r2SCAN gives La₄Ag₃Zn intermetallic (Pmm2, no. 25) a formation energy from the elements of -0.26 eV/atom.
r2SCAN+rVV10 gives AlHI (P1̄, no. 2) a formation energy from the elements of -0.29 eV/atom.
r2SCAN predicts that zirconium rhodium nitride (Zr₆Rh₂N) (P2₁/c, no. 14) has a formation energy from the elements of -0.81 eV/atom.
r2SCAN gives Mg(BH4)2 (P42nm) a formation energy from the elements of -0.22 eV/atom.
r2SCAN predicts that Mn₂Ca₂C₂N (C2/m, no. 12) has a formation energy from the elements of -0.40 eV/atom.
r2SCAN+rVV10 predicts that ZrTaS4 (P2/m) has a formation energy from the elements of -1.46 eV/atom.
r2SCAN predicts that Nb₃In intermetallic (Cmcm, no. 63) has a formation energy from the elements of -0.07 eV/atom.
r2SCAN predicts that CsTlTcF6 (P42nm) has a formation energy from the elements of -2.55 eV/atom.
r2SCAN+U predicts that Mg3MnO4 (Cmmm) has a formation energy from the elements of -2.76 eV/atom.
r2SCAN predicts that ytterbium americium niobium oxide (Yb₂AmNbO₆) (Pc, no. 7) has a formation energy from the elements of -3.28 eV/atom.
r2SCAN+rVV10 predicts that sodium thallium indium bromide (NaTl₂InBr₆) (R3̄, no. 148) has a formation energy from the elements of -1.14 eV/atom.
r2SCAN gives Cs3Na(CO3)2 (P-3m1) a formation energy from the elements of -1.84 eV/atom.
r2SCAN gives Cr4InAlC2 (P-6m2) a formation energy from the elements of -0.04 eV/atom.
r2SCAN predicts that Li2CoIn8 (P4/mmm) has a formation energy from the elements of -0.13 eV/atom.
r2SCAN gives NbGeSb (P4/nmm, no. 129) a formation energy from the elements of -0.37 eV/atom.
r2SCAN+rVV10 gives manganese gold telluride (MnAuTe₂) (R3̄m, no. 166) a formation energy from the elements of -0.21 eV/atom.
r2SCAN predicts that Co5AuS8 (F-43m) has a formation energy from the elements of -0.46 eV/atom.
r2SCAN+U gives Mg30MnVO32 (P4/mmm) a formation energy from the elements of -2.98 eV/atom.
r2SCAN gives Mg₄IrPd₃ intermetallic (P4/mmm, no. 123) a formation energy from the elements of -0.65 eV/atom.
r2SCAN predicts that Rb₃H₆B (Cmc2₁, no. 36) has a formation energy from the elements of -0.35 eV/atom.
When BeSO4·4H2O (I-4c2) is measured, the formation enthalpy is -571.5 kcal/mol for BeSO4(H2O)4 (298 K). r2SCAN+rVV10 gives BeSO₄·4H₂O (I4̄c2, no. 120) a formation energy from the elements of -1.40 eV/atom.
r2SCAN gives MoNi2Rh (Pmm2) a formation energy from the elements of -0.10 eV/atom.
r2SCAN+U predicts that sodium cobalt iron fluoride (NaCo₂FeF₈) (Cmmm, no. 65) has a formation energy from the elements of -2.56 eV/atom.
r2SCAN predicts that Ca₂In₅Bi intermetallic (Pbam, no. 55) has a formation energy from the elements of -0.43 eV/atom.